DFT results

Q: What does r2SCAN+rVV10 give for the α-cristobalite SiO2(101) surface, reconstructed and NH2-decorated, after 2.5 HCl/nm² have adsorbed (surface unit cell of 1.63 nm²) (remark: from a provisional projection; the surface is metastable, as it has a lower form)?
A: The arithmetic mean of the H-N ICOHP over added H atoms bonded to 1 N is -8.34 eV and the average H–N ICOBI of added H atoms coordinated to 1 N is 0.78.

Task: estimate the r2SCAN+rVV10 result for initially bare GaN(10-10), after adsorbing 2.0 H per nm² (0.99 nm² cell) (remark: from a provisional projection).
Answer: arithmetic mean of the H-N ICOHP over added H atoms bonded to 1 N -8.67 eV and average H–N ICOBI of added H atoms coordinated to 1 N 0.87